* Co8Fe4Si3Ge (No. 221): r2SCAN-L average DOS within approximately ±0.4 eV of the Fermi level 0.808 states/eV per atom, spin polarisation of the electronic states near the Fermi level -56.71 %, maximum site-projected spin moment 2.953 μ_B
* ordered Sn0.5Ge0.5C5 (No. 156): HSE06 hybrid DFT average DOS within approximately ±0.4 eV of the Fermi level 0.103 states/eV per atom
* SnZn5Se3TeS2 (No. 8): DFT (PBEsol) average DOS within approximately ±0.4 eV of the Fermi level 0.167 states/eV per atom
* Sc4AsTeSe3 (P1), P1 order: MS1 average DOS within approximately ±0.4 eV of the Fermi level 0.333 states/eV per atom
* Hf4GaS8 (No. 216), at the lattice parameters of Ti4GaS8: optB86b-vdW average DOS within approximately ±0.4 eV of the Fermi level 0.351 states/eV per atom
* ScHf2Fe9 (No. 166): r2SCAN meta-GGA average DOS within approximately ±0.4 eV of the Fermi level 0.552 states/eV per atom, spin polarisation of the electronic states near the Fermi level -7.63 %, maximum site-projected spin moment 2.473 μ_B
* Ti5Ir7 (No. 164), at the lattice parameters of Ti5Co7: r2SCAN-L average DOS within approximately ±0.4 eV of the Fermi level 0.871 states/eV per atom
* Ba4Ir4Ga2SiGe (No. 107), at the lattice parameters of Ca4Ir4Ga2SiGe: r2SCAN+SOC average DOS within approximately ±0.4 eV of the Fermi level 0.502 states/eV per atom